crystal; space group; system; theory; remark; result; experiment
MgPtSn; F-43m; wavelength: 633, thickness: 10; DFT-PBE; -; "CIELAB b* 47; chroma 47; solar absorptance αs (flat surface) 28 %; daylight transmission through a film of thickness 10 nm 65 %; width of the hyperbolic energy window 0.00 eV"; -
ICl; P21/c; -; AMSET (r2SCAN's bands fitted to HSE06's, with spin-orbit coupling); -; "AMSET-predicted Seebeck coefficient α at nh = 10¹⁹ cm⁻³ and T = 300 K 498 μV/K; polar optical phonon scattering rate of holes in the pure crystal at 300 K 243.9 per ps; POP share of the total hole scattering rate at 300 K (pure crystal) 91 %"; -
Ta2O5; C2/m; temperature: 300; DFT (r2SCAN); -; "relative coherence contribution to the lattice thermal conductivity at 300 K (BTE, r2SCAN) 4 %; Γ_4ph/Γ_total of heat-carrying phonons at 300 K (r2SCAN, BTE) 11 %"; -
CsCl2F7; C2/m; -; hybrid DFT (HSE06); without LO-TO splitting; highest Γ-point phonon frequency 692 cm^-1; -
CsPbSb; Cmc21; -; hybrid DFT (HSE06); -; theoretical min. direct gap 0.84 eV; -
TlSeH; P21/m; -; DFT (r2SCAN); -; electron band mass 0.31 m₀; -
Lu2Pt; I4/mmm; -; DFT (r2SCAN); -; "density 12.67 g/cm3; cohesive energy of the solid 5.65 eV atom⁻¹; density of states at the Fermi level 0.675 per eV per atom"; -
CaHf2TiN4; R-3m; -; DFT (r2SCAN); -; V/N 11.7 Å³/atom; -
NaZrNSe; Pmmn; -; r2SCAN+rVV10; without LO-TO splitting; highest Γ-point phonon frequency 594 cm^-1; -
CaGa7; Fm-3m; wavelength: 633, thickness: 10; DFT-PBEsol; -; "chroma 1; solar absorptance αs (flat surface) 12 %; daylight transmission through a film of thickness 10 nm 12 %; width of the hyperbolic energy window 0.00 eV"; -
MgAlTe2I; P3m1; -; derived from a calculation of masses (PBEsol's bands fitted to HSE06's, with spin-orbit coupling); -; HSE06 limited electron DOS mass 0.35 m₀; -
CaPb2Cl6; I4/mmm; -; DFT (r2SCAN); -; ε∞ 3.86; -
C54-TiSi2; -; wavelength: 633, thickness: 10; DFT-PBEsol; -; "CIELAB b* 3; chroma 3; solar absorptance αs (flat surface) 46 %; visible light transmittance of a film 10 nm thick 22 %; width of the hyperbolic energy window 0.00 eV; variation of reflectance R with polarisation at 633 nm 2 points"; -
ZrCl4; P21/c; -; r2SCAN+D4; -; "density 2.89 g/cm3; formation energy ΔEcp relative to the most competing phases 75 meV/atom"; ZrCl4 (P2/c): density = 2.8 g/cm³ (specific gravity)
SrAgGe; P63/mmc; -; r2SCAN+rVV10; -; "density 5.88 g/cm3; formation energy ΔEcp relative to the most competing phases 53 meV/atom; cohesive energy of the solid 3.51 eV atom⁻¹; density of states at the Fermi level 0.52 per eV per atom"; -
Ge2TeI2; P-3m1; -; r2SCAN, of the electrons alone; -; "refraction index 3.689; refractive index anisotropy (Δn) 1.271"; -
AsSeI; P21/c; -; r2SCAN+rVV10, averaged at 300 K; -; avg. mh* 2.113 m₀; -
SrLaNbO4; I4mm; -; r2SCAN+rVV10; -; "max. atomic moment 0.53 μ_B; magnetic polarization J 0.00 T; unsigned degree of spin polarisation at EF 0.0 %; E(lowest non-FM order) − E(FM) -19 meV per magnetic atom"; -
Cs2Ge2O5; Cc; -; DFT (r2SCAN); -; theoretical VBM–CBM gap 3.79 eV; -
YTi2O5F; Pmc21; -; hybrid DFT (HSE06); -; theoretical min. direct gap 4.68 eV; -
TiBH; R-3m; species: H2; DFT (r2SCAN); -; "reaction energy for H2 evolution 1.38 eV per molecule; mass loss as H2 in the first decomposition step 0.84 %"; -
TlSbS2; P4122; -; hybrid DFT (HSE06); -; ΔHf -0.34 eV atom⁻¹; -
GaSn2Br5; P-1; gap: HSE06, wavelength: 589, thickness: 500; DFT (r2SCAN); -; theoretical EP at the smallest direct gap 1.22 eV; -
KGa2AlF6; Fm-3m; -; DFT (r2SCAN); -; ΔHf -2.72 eV atom⁻¹; -